First-principles data

cubic Mo (Im-3m), relaxed shear on the (112) plane in the [-1-11] direction at a fixed hydrostatic pressure of −2 GPa, stress and strain measured from equilibrium at that pressure; GGA-PBEsol; shear stress based on instantaneous area at a shear strain γ of 19.2% 15.9 GPa; shear stress based on instantaneous area at a shear strain γ of 21% 15.2 GPa
Si (Fd-3m), ordered In-for-Si substitution (1 per 16 Si sites), neutral Si<sub>15</sub>In supercell, space group F-43m, (111)[11-2] shear, all other stress components relaxed; r²SCAN; shear stress based on instantaneous area at a shear strain γ of 1.4% 0.51 GPa; shear stress based on instantaneous area at a shear strain γ of 3.5% 1.28 GPa; shear stress based on instantaneous area at a shear strain γ of 7% 2.66 GPa; shear stress based on instantaneous area at a shear strain γ of 10.5% 4.00 GPa; shear stress based on instantaneous area at a shear strain γ of 14% 5.11 GPa; shear stress based on instantaneous area at a shear strain γ of 17.5% 5.95 GPa
GaAs (F-43m), ordered Be-for-Ga substitution (1 per 8 Ga sites), neutral Ga<sub>7</sub>BeAs<sub>8</sub> supercell, space group F-43m, (111)[11-2] shear, all other stress components relaxed; RPBE; shear stress based on instantaneous area at a shear strain γ of 1.4% 0.39 GPa; shear stress based on instantaneous area at a shear strain γ of 3.5% 0.94 GPa; shear stress based on instantaneous area at a shear strain γ of 7% 1.81 GPa; shear stress based on instantaneous area at a shear strain γ of 10.5% 2.63 GPa; shear stress based on instantaneous area at a shear strain γ of 14% 3.34 GPa; shear stress based on instantaneous area at a shear strain γ of 17.5% 3.94 GPa
hexagonal GaN (P6<sub>3</sub>mc), wurtzite, (11-22)[-1-123] shear, all other stress components relaxed; r²SCAN; shear stress based on instantaneous area at a shear strain γ of 21% 20.0 GPa; shear stress based on instantaneous area at a shear strain γ of 24.5% 21.0 GPa; shear stress based on instantaneous area at a shear strain γ of 28% 21.2 GPa; shear stress based on instantaneous area at a shear strain γ of 29.8% 20.9 GPa; shear stress based on instantaneous area at a shear strain γ of 31.5% 20.3 GPa